DFT results

hybrid DFT (HSE06) run on pyrite-type CdO₂ finished: bandgap calculated with the HSE06 hybrid functional = 3.20 eV